Simulation summary

With r2SCAN+rVV10, we obtain for C10H10Br2Cl6N2Sn (space group P2_1/c) a closest N–H contact distance of 1.03 Å, a closest H–C contact distance of 1.08 Å, a closest N–C contact distance of 1.34 Å, a closest C–Br contact distance of 1.87 Å, a closest H–Cl contact distance of 2.22 Å and a closest Sn–Cl contact distance of 2.44 Å. Calculations on potassium thallium indium bromide (KTlIn2Br4) (space group P2/m) with r2SCAN+rVV10 yield a closest K–Br contact distance of 3.25 Å, a closest In–Br contact distance of 3.27 Å and a closest Tl–Br contact distance of 3.30 Å. Calculations on CaLa9Cr5Ti5O30 (space group P1) with r2SCAN+U yield a closest Ti–O contact distance of 1.90 Å, a closest Cr–O contact distance of 1.95 Å, a closest La–O contact distance of 2.35 Å and a closest Ca–O contact distance of 2.40 Å. Calculations on Sr3Pd4In7 (space group C2/m) with r2SCAN meta-GGA yield a closest Pd–In contact distance of 2.73 Å and a closest Sr–Pd contact distance of 3.22 Å. With r2SCAN meta-GGA, we obtain for Sc2Ni17 intermetallic (space group R-3m) a nearest-neighbour spacing d(Ni–Ni) of 2.33 Å and a closest Sc–Ni contact distance of 2.83 Å. Calculations on barium tungsten oxide (Ba3WO6) (space group P2_1/c) with r2SCAN meta-GGA yield a closest W–O contact distance of 1.93 Å and a closest Ba–O contact distance of 2.58 Å. Calculations on AgCrTiSe4 (space group Ima2) with r2SCAN meta-GGA yield a closest Ti–Se contact distance of 2.51 Å, a closest Ag–Se contact distance of 2.54 Å and a closest Cr–Se contact distance of 2.55 Å. With r2SCAN+rVV10, we obtain for sodium gallium iodide (NaGa4I5) (space group I4/m) a closest Na–I contact distance of 3.19 Å and a closest Ga–I contact distance of 3.20 Å. Calculations on rubidium sodium actinium bromide (RbNa2AcBr6) (space group R3) with r2SCAN+rVV10 yield a closest Na–Br contact distance of 2.89 Å, a closest Ac–Br contact distance of 3.05 Å and a closest Rb–Br contact distance of 3.32 Å. With r2SCAN+rVV10, we obtain for Tl2Ac2Ti3O10 (space group I4/mmm) a closest Ti–O contact distance of 1.74 Å, a closest Ac–O contact distance of 2.61 Å and a closest Tl–O contact distance of 2.80 Å. With r2SCAN meta-GGA, we obtain for Ti4PTe5 (space group C2/m) a closest Ti–P contact distance of 2.40 Å and a closest Ti–Te contact distance of 2.74 Å. Calculations on NiPt2 (space group Pm) with r2SCAN meta-GGA yield a closest Ni–Pt contact distance of 2.56 Å, a nearest-neighbour spacing d(Pt–Pt) of 2.61 Å and a nearest-neighbour spacing d(Ni–Ni) of 2.63 Å. Calculations on C19H17ClO2 (space group P-1) with r2SCAN+rVV10 yield a closest C–H contact distance of 1.08 Å, a closest C–O contact distance of 1.21 Å, a nearest-neighbour spacing d(C–C) of 1.39 Å and a closest C–Cl contact distance of 1.79 Å. With r2SCAN meta-GGA, we obtain for rubidium sodium copper oxide (RbNa2CuO2) (space group I4mm) a closest Cu–O contact distance of 1.78 Å, a closest Na–O contact distance of 2.31 Å and a closest Rb–O contact distance of 2.89 Å. With r2SCAN meta-GGA, we obtain for SrMg11Cu intermetallic (space group C2/m) a closest Mg–Cu contact distance of 2.81 Å, a nearest-neighbour spacing d(Mg–Mg) of 2.87 Å and a closest Sr–Mg contact distance of 3.62 Å. With r2SCAN meta-GGA, we obtain for lanthanum iridium silicide (LaIr2Si) (space group I4_1/amd) a closest Ir–Si contact distance of 2.39 Å and a closest La–Ir contact distance of 3.09 Å. With r2SCAN+rVV10, we obtain for C9H15GdO12 (space group Cc) a closest H–O contact distance of 0.97 Å, a closest H–C contact distance of 1.08 Å, a closest C–O contact distance of 1.25 Å, a nearest-neighbour spacing d(C–C) of 1.39 Å and a closest Gd–O contact distance of 2.36 Å. With r2SCAN meta-GGA, we obtain for Y4CoBi intermetallic (space group P2_1/c) a closest Y–Co contact distance of 2.81 Å and a closest Y–Bi contact distance of 3.17 Å. Calculations on La2CuAl intermetallic (space group Imm2) with r2SCAN meta-GGA yield a closest Cu–Al contact distance of 2.47 Å, a closest La–Cu contact distance of 3.18 Å and a closest La–Al contact distance of 3.27 Å. Calculations on lutetium fluoride (LuF3) (space group P-3m1) with r2SCAN meta-GGA yield a closest Lu–F contact distance of 2.13 Å. With r2SCAN+rVV10, we obtain for Ra4Cu2O4IBr (space group P2/m) a closest Cu–O contact distance of 1.78 Å, a closest Ra–O contact distance of 2.64 Å, a closest Ra–Br contact distance of 3.59 Å and a closest Ra–I contact distance of 3.63 Å. With r2SCAN+rVV10, we obtain for K3As2Br6Cl3 (space group P-3m1) a closest As–Br contact distance of 2.48 Å, a closest As–Cl contact distance of 2.68 Å and a closest K–Cl contact distance of 3.37 Å. Calculations on Ce5O4N (space group I4/m) with r2SCAN meta-GGA yield a closest Ce–N contact distance of 2.50 Å and a closest Ce–O contact distance of 2.50 Å. Calculations on Te (space group C2/m) with r2SCAN+rVV10 yield a nearest-neighbour spacing d(Te–Te) of 3.04 Å. With r2SCAN meta-GGA, we obtain for Ba4NiGa3 intermetallic (space group Pmm2) a closest Ni–Ga contact distance of 2.34 Å, a nearest-neighbour spacing d(Ga–Ga) of 2.53 Å, a closest Ba–Ni contact distance of 3.16 Å and a closest Ba–Ga contact distance of 3.26 Å. Calculations on C7H5Cl2FN2O3 (space group P-1) with r2SCAN+rVV10 yield a closest H–N contact distance of 1.01 Å, a closest H–O contact distance of 1.01 Å, a closest C–H contact distance of 1.09 Å, a closest C–O contact distance of 1.23 Å, a closest C–N contact distance of 1.31 Å and a closest C–F contact distance of 1.34 Å. With r2SCAN+rVV10, we obtain for UIBr2 (space group Cmcm) a closest U–Br contact distance of 3.05 Å and a closest U–I contact distance of 3.16 Å. Calculations on nickel indium plutonium oxide (NiIn2PuO8) (space group C2/m) with r2SCAN+U yield a closest Ni–O contact distance of 1.87 Å, a closest Pu–O contact distance of 1.87 Å and a closest In–O contact distance of 2.09 Å. With r2SCAN meta-GGA, we obtain for Hf2Rh3Pt3 (space group Pmmm) a closest Hf–Rh contact distance of 2.76 Å, a closest Rh–Pt contact distance of 2.77 Å and a nearest-neighbour spacing d(Pt–Pt) of 2.79 Å. Calculations on Y3SbS (space group Pnma) with r2SCAN+rVV10 yield a closest Y–S contact distance of 2.64 Å and a closest Y–Sb contact distance of 3.16 Å. Calculations on rubidium potassium vanadium oxide (RbK2VO4) (space group I-42m) with r2SCAN meta-GGA yield a closest V–O contact distance of 1.72 Å, a closest K–O contact distance of 2.59 Å and a closest Rb–O contact distance of 3.05 Å. With r2SCAN meta-GGA, we obtain for gold indium antimonide (Au4In3Sb) (space group Pmm2) a closest Au–Sb contact distance of 2.78 Å and a closest Au–In contact distance of 2.80 Å.